DFT-HSE06 run on VSnS3Se in Ima2, #46, +2% (001) biaxial strain, out-of-plane dimension fixed (remark: doubtful: the cells may be in different spin or electronic states, so their differences needn't come from the stated change) finished: DOS near E_F (about ±0.4 eV) = 0.224 states/eV per atom, spin polarization ratio near the Fermi energy = 43.38 %, largest single-site spin moment (m_max) = 1.291 Bohr magnetons
PET-OMat-S (machine-learned potential) run on SnSb2O6 in C2/c finished: lowest optical-branch frequency at the BZ center (negative for an imaginary mode) = 59.74 cm-1
rev-vdW-DF2 run on VNb2S3Se3 in P3m1, #156, constrained to the TaNb2S3Se3 lattice finished: net magnetization = 0.10 μB per atom
PET-OMAD-S+D3(BJ) (machine-learned potential) run on In7As5Sb2 in R3m, #160 finished: atomic volume = 29.0 Å3/atom
DFT-PBEsol run on HgZn3S4 in R3m, #160 finished: cell parameter a = 3.865 Å, length of lattice vector c = 38.35 Å, calculated density = 5.272 g/cm^3, mean nearest-neighbor separation = 2.341 Å
DFT-PBEsol run on Co2Sn3Pb in Pn-3m, #224 finished: lowest optical-branch frequency at the BZ center (negative for an imaginary mode) = 55.64 cm-1
DFT-PBEsol run on MgPd2Ag in Fm-3m, #225 finished: B_0 = 131 GPa
DFT (LDA) run on CdPt5Pd2 in I4/mmm, #139 finished: calculated energy gap = 0.00 eV
DFT-HSE06 run on TaMo6Cr in C2/m, #12, C2/m site ordering (remark: doubtful: it includes the strain energy of another functional's geometry) finished: ΔH_f = 0.11 eV/atom
DFT-PBEsol run on RhAlCu2 in Pmm2, #25 (remark: without LO-TO splitting) finished: highest phonon wavenumber at q = 0 (without LO–TO splitting) = 339 cm-1
HSE06+D3(BJ) run on ZrNbSnS6 in Cm, #8 finished: DOS near E_F (about ±0.2 eV) = 0.193 states/eV per atom
DFT-HSE06 run on Cu2CdHfSe4 in I-42m, -0.5% uniaxial strain along [001] finished: cell parameter a = 5.891 Å, length of lattice vector c = 11.39 Å, calculated density = 6.163 g/cm^3, mean nearest-neighbor separation = 2.495 Å, minimum distance from Se to its nearest neighbors = 2.463 Å, first-shell Se bond distance (max.) = 2.658 Å